Computed values

ωB97M-V//r²SCAN+rVV10 run on fluorinated monoclinic HfO2(-111), with 18.3 F per nm², reaction Hf* + 4 F* + 3 CH3COOH(g) → Hf vacancy + HfF(CH3COO)3(g) + 3 HF(g) at a top Hf atom (originally bonded to already come out onto the surface, 6.3 Å from its site, and has 6 F), in a rebuilt form of the surface, 1.31 nm² cell (remark: r2SCAN+rVV10 missed its lab check on which materials etch; the surface has many rebuilt forms, and lower ones may exist; the surface is metastable, as it has a lower form) finished: ΔE_rxn per atom removed (overall reaction) = 2.96 eV
r²SCAN+rVV10//rev-vdW-DF2 run on Mo(C6H6)(CO)* → Mo(CO)* + C6H6* on Mo(110) (remark: the same calculation in rev-vdW-DF2 missed its lab check; close to its periodic image, so may depend on the cell's size) finished: activation energy from the adsorbed reactant = 0.86 eV
r²SCAN+rVV10 run on 3-atom indium nucleus on the clean TiN(100) surface, minimum-energy surface-parallel geometry finished: minimum In–In distance within the cluster = 3.06 Å, minimum distance to surface N atoms = 2.35 Å, Bader net charge on the supported cluster (positive = electron-deficient) = -0.04 e, cluster net spin magnetic moment from Hirshfeld analysis = 0.0 Bohr magnetons, adhesion energy from a single-point free-cluster reference at the supported geometry (positive if bound) = 4.21 eV
r²SCAN+rVV10//rev-vdW-DF2 run on reaction CoCp(CO)* → Co(Cp)* + CO* on Si-terminated CoSi2(111) (remark: the same calculation in rev-vdW-DF2 missed its lab check) finished: activation energy from the adsorbed reactant = 0.49 eV